{"formula": "amorphous InGaZnO4", "case": "O atom (bonded to 1 In and 2 Ga; 4.00 Å from the defect) at an O vacancy holding two H (charge 0; as two H on metals; the missing O was bonded to 2 In and 1 Zn; nearest metals In at 2.0 Å, In at 2.4 Å, Zn at 3.2 Å, Ga at 3.3 Å and Ga at 3.6 Å)", "xc": "r2SCAN", "remark": "such values missed their lab check; a learned potential made the glass", "NQCC C_Q for ¹⁷O [MHz]": 5.20, "η (EFG)": 0.66}